According to r2SCAN+rVV10, PbDyAgCl6 (space group P-31c) has an n-type DOS effective mass of 2.0 m₀, an effective density of states for electrons at T = 300 K of 7e+19 per cm³, an energy offset of the second conduction band from the first of 0.10 eV, a hole eff. mass of 2.1 m₀, an effective hole mass for density of states calculations of 2.9 m₀ and a 300 K effective density of valence-band states N_V of 1.3e+20 per cm³.